r2SCAN gives an O atom (bonded to 2 Ga and 1 Zn; 3.29 Å from the defect) at interstitial H (charge -1; as H on metal; nearest metals Zn at 1.6 Å, Ga at 1.8 Å, Ga at 2.4 Å, Ga at 2.8 Å and Ga at 2.9 Å) in amorphous indium gallium zinc oxide with an atomic ratio of In:Ga:Zn = 1:4:1 (remark: such values missed their lab check; a learned potential made the glass; usually not the lowest form at this charge; includes a lasting rearrangement of the glass) a quadrupole coupling C_Q of ¹⁷O of 2.07 MHz and a field-gradient asymmetry η of 0.85.
HSE06 on r²SCAN geometries gives an O atom (bonded to 3 In and 1 Ga; to 4 In and 1 Ga without the defect; 2.55 Å from the defect) at an O vacancy holding two H (charge +2; as one H on metal and a hydroxyl; the missing O was bonded to 3 In; nearest metals In at 2.1 Å, In at 2.1 Å, In at 2.2 Å, In at 3.0 Å and In at 3.5 Å) in amorphous In-Ga-Zn oxide (In:Ga:Zn = 4:1:1) (remark: such values missed their lab check; a learned potential made the glass; the structure isn't a minimum in HSE06) a quadrupole coupling C_Q of ¹⁷O of 2.96 MHz.
r2SCAN gives an O atom (bonded to 2 In and 2 Zn; 3.70 Å from the defect) at an O vacancy (charge +2; the missing O was bonded to 1 In, 1 Ga and 2 Zn; nearest metals Ga at 2.0 Å, Zn at 2.1 Å, Zn at 2.5 Å, In at 2.7 Å and Ga at 3.5 Å) in amorphous indium gallium zinc oxide with an atomic ratio of In:Ga:Zn = 1:3:2 (remark: such values missed their lab check; a learned potential made the glass; includes a lasting rearrangement of the glass) a quadrupole coupling C_Q of ¹⁷O of -1.98 MHz and a field-gradient asymmetry η of 0.72.
HSE06 on r²SCAN geometries predicts that an O atom (bonded to 2 Ga and 1 Zn at 1.86 to 2.01 Å) in amorphous Ga-Zn mixed oxide with a molar Ga-to-Zn ratio of 2:1 (quenched sample no. 7, free of defects) (remark: such values missed their lab check; a learned potential made the glass) has a quadrupole coupling C_Q of ¹⁷O of 4.87 MHz.